| formula | symmetry | system | theory | remark | result |
|---|---|---|---|---|---|
| hexagonal La2O3 | P-3m1 | Zr on La's site next to a vacancy of O, in its lowest form at each charge | DFT-HSE06 | not checked against measurements | slope of defect formation energy vs. (001) biaxial tensile strain, charge state +3, Fermi level at VBM 151 meV/%; strain sensitivity of the defect formation energy under [100] uniaxial tensile stress, signed minimum over orientations (q = +3, Fermi level at VBM) 24 meV/%; strain coefficient of the formation energy (tension positive) for uniaxial loading along [100] with free lateral relaxation, most positive over orientations, charge +3, Fermi level at E_V 29 meV/% |
| α-Al2O3 | R-3c, no. 167 | defect pair of Al-site Ga and O-site C, ground-state configuration in each charge state | DFT-r2SCAN | the supercell may bias an open shell's anisotropy; not checked against measurements | slope of defect formation energy vs. (001) biaxial tensile strain, charge state -1, Fermi level at VBM -342 meV/%; strain sensitivity of the defect formation energy under [100] uniaxial tensile stress, signed minimum over orientations (q = -1, Fermi level at VBM) -142 meV/%; strain coefficient of the formation energy (tension positive) for uniaxial loading along [100] with free lateral relaxation, most positive over orientations, charge -1, Fermi level at E_V -100 meV/% |